crystal	space group	case	theory	surface energy [J/m2]
scandium indium sulfide (ScIn₃S₆)	No. 141	(001) surface	DFT-r2SCAN	0.22
Ca-Cu compound Ca₄Cu	No. 12	(001) surface	DFT-r2SCAN	0.47
GaAsF6	R-3	(0001) surface	r²SCAN+rVV10	0.06
SrTi(AsO₄)₂	No. 12	(001) surface	DFT-r2SCAN	0.74
Zr3NbCo8	R3m	(10-14) surface	DFT-r2SCAN	2.42
NaSr₂NdTi₄O₁₂	No. 111	(210) surface	r²SCAN+rVV10	1.50
Mg-Ni-In compound Mg₄NiIn	No. 123	(001) surface, spin polarization neglected	DFT-r2SCAN	0.64
niobium copper silicide (Nb₂CuSi₂)	No. 71	(110) surface	DFT-r2SCAN	1.86
Ca-Zn-Bi compound CaZnBi₂	No. 139	(101) surface	DFT-r2SCAN	0.42
Zr-Ru-Ga compound Zr₂RuGa₃	No. 8	(20-1) surface	DFT-r2SCAN	1.37
magnesium palladium phosphide (Mg₂Pd₆P)	No. 71	(110) surface	DFT-r2SCAN	1.36
sodium lithium magnesium chloride (NaLiMgCl₄)	No. 74	(121) surface	DFT-r2SCAN	0.24